First-principles data

α-quartz SiO<sub>2</sub> (space group P3<sub>2</sub>21, No. 154), substitutional Mg impurity at the Si site neighboring interstitial H, overall spin moment 1 μB when the defect charge is +2, 0 μB when it is +1 by r²SCAN (remark: it has rearranged away from the named sites; the same atoms are lower as another defect; one charge would lose its carrier to a band; from an extrapolated curve; such barriers missed their lab check, and real ones can be far lower) => classical capture barrier from the configuration-coordinate curves (hole capture at charge +1) 0.46 eV, Marcus capture barrier (hole capture at charge +1) 0.47 eV
amorphous InGaZnO<sub>4</sub> (a-InGaZnO<sub>4</sub>), Ga atom (bonded to 5 O; 2.50 Å from the defect) at an O vacancy holding two H (charge +2; as one H on metal and a hydroxyl; the missing O was bonded to 2 In and 1 Ga; nearest metals Ga at 1.8 Å, In at 2.1 Å, In at 3.0 Å, Ga at 3.7 Å and Ga at 3.7 Å) by HSE06 on r2SCAN geometries (remark: such values missed their lab check; a learned potential made the glass) => quadrupole coupling C_Q of ⁷¹Ga -3.4 MHz
beta-SiC, substitutional Al impurity at the Si site, q = -1, n<sub>def</sub> = 1 × 10²⁰ cm⁻³, no scattering by free carriers by HSE06 (partly with r2SCAN force constants) + T-matrix and Boltzmann transport (remark: the same calculation in r2SCAN missed its lab check on dopants that give free carriers; the defect's scattering is probably a little low) => mean phonon-defect scattering rate (2 THz) 0.012 ns⁻¹, mean phonon-defect scattering rate (3 THz) 0.058 ns⁻¹, mean phonon-defect scattering rate (4 THz) 0.20 ns⁻¹, mean phonon-defect scattering rate (6 THz) 1.8 ns⁻¹, mean phonon-defect scattering rate (8 THz) 14 ns⁻¹, mean phonon-defect scattering rate (12 THz) 19 ns⁻¹
gas-phase dissociative electron attachment e⁻ + WMe6 → WMe5 + CH3⁻ by ωB97M-V//ωB97X-D3(BJ) (remark: not checked against measurements) => thermochemical threshold energy at 0 K 1.45 eV
substitutional Gd_Zr defect at the (010) 180° domain wall of Pca2_1 ZrO<sub>2</sub>, locally Pbca boundary, tetragonal motif reversed, polar layers not offset, defect with charge -1 at (0, 0, 0) in the paraelectric parent cell, 54 Å² of boundary per defect by PBEsol on r2SCAN+rVV10 geometries (remark: not checked against measurements; uncorrected for its images' field, which can attract the wall) => binding energy to the wall (positive if they attract) 0.049 eV, size of its energy difference between the two domains 0.000 eV
MoO<sub>2</sub>F* dissociation to MoO<sub>2</sub>* + F* at the (110) surface of molybdenum by RPBE//rev-vdW-DF2 (remark: this method puts whole depositions too far uphill) => reaction energy (each species adsorbed separately) 0.30 eV
PF3 adsorbed on Ni/Si-terminated NiSi(111) precovered with 13.0 Si per nm², 1.54 nm² cell by r2SCAN+rVV10//rev-vdW-DF2 (remark: the same calculation in rev-vdW-DF2 missed its lab check on clean surfaces; the search may have missed a lower arrangement of the layer) => adsorption energy (negative if bound) -0.43 eV
w-Al<sub>0.75</sub>Sc<sub>0.25</sub>N:In with In at 4.17% of cation sites, stress-free, Al<sub>34</sub>Sc<sub>12</sub>In<sub>2</sub>N<sub>48</sub> SQS supercell, one configuration, monodomain by LDA (remark: not checked against measurements) => elastic constant C11 319 GPa, elastic constant C12 151 GPa, elastic constant C13 134 GPa, elastic constant C33 238 GPa, elastic constant C44 98 GPa
aqueous cleavage of the Si-O bond of Si(OH)3-OAl(OH)3⁻ (a cluster model of a silicate of Al) by water, 3 additional explicit water molecules, pure water, associative mechanism by ωB97M-V/SMD//B3LYP-D4 (remark: this method missed its lab check; the metal has fewer neighbors than in many solids, so may react far more easily than its film; the metal may hold too few waters; forms with a further bridge, which can be much lower, were left out) => Gibbs energy barrier at 25 °C (largest rise from the reactants or any minimum reached first) 109.8 kJ/mol, log10 of the Eyring rate per bond in s⁻¹ (25 °C, in pure water) -6.4
(001) surface of antipolar orthorhombic (Pbca) HfO2, long axis a, with water at a chemical potential of -1.5 eV from a free molecule's energy at 0 K, lowest termination found by r2SCAN+rVV10 (remark: not checked against measurements) => water coverage 3.8 H2O per nm²
BH<sub>2</sub> adsorbed on the Co (0001) facet by rev-vdW-DF2 => net Bader charge on the adsorbate -0.22 e, work function change on adsorption (one adsorbate per 0.85 nm²) -0.03 eV, highest harmonic wavenumber of the adsorbate 2523 cm-1
antipolar orthorhombic Pbca ZrO<sub>2</sub> with a cerium cation fraction of 6.25%, ε<sub>xx</sub> = ε<sub>yy</sub> = +3% referred to the polar phase's (111) plane, this phase's own lowest-energy orientation, one SQS realization, Zr<sub>30</sub>Ce<sub>2</sub>O<sub>64</sub> by HSE06 on r2SCAN+rVV10 geometries (remark: not checked against measurements) => highest filled level relative to the polar Pca21 film's (aligned at the anions) -0.02 eV, lowest empty level relative to the polar Pca21 film's (aligned at the anions) -0.12 eV
gaseous W(CO)5(OH2), name: aquapentacarbonyltungsten by ωB97M-V//ωB97X-D3(BJ) => W 5d share of the orbital emptied by vertical ionization 62 %, O 2p share of the orbital emptied by vertical ionization 22 %, C 2p share of the orbital emptied by vertical ionization 13 %, root-mean-square radius of the orbital emptied by vertical ionization 1.9 Å
amorphous MoO3 with 4.1 OH per nm² (a model of molybdenum's native oxide) versus amorphous SiO2 with 4.1 OH per nm², initial uptake of bis(2,4-dimethylpentadienyl)ruthenium with no inhibitor, precursor at 10 Pa by transition-state theory on r2SCAN+rVV10 (no better than guessing on published processes) (remark: this method missed its lab check on sticking probabilities; first steps on ideal surfaces, not a film's selectivity; one patch of a glass that a learned potential made; the limits are for a further step that takes 1 s or no time; the slab has a lower form; this approach missed its lab check on selectivity; uptake on SiO2 is rough; uptake on oxidised Mo is rough) => lower limit of log10 of the uptake rate on oxidised Mo over that on SiO2 (150 °C) -0.1, upper limit of log10 of the uptake rate on oxidised Mo over that on SiO2 (150 °C) 9.6
bilayer of WSSe (S-W-Se from the bottom) on WSSe (Se-W-S from the bottom) in AbA CbC stacking, stacking sequence read from the bottom up, capital letters denote anions by rev-vdW-DF2 (remark: not checked against measurements) => interlayer shear mode of rigid layers 13.8 cm-1, interlayer breathing mode of rigid layers 25.7 cm-1
Si(001)-2×1 surface without adsorbates, band of the wag of SiH2 bonded to two Ge (one mode per cell) at the reacting site after the step SiH2(g) → SiH2* (at neighbouring atoms of two dimers in one row (bare Ge and bare Ge)), 2.4 nm² supercell by rev-vdW-DF2 (remark: not checked against measurements; the product may have lower forms) => infrared intensity (per cell, field normal to the surface) 0.1 km/mol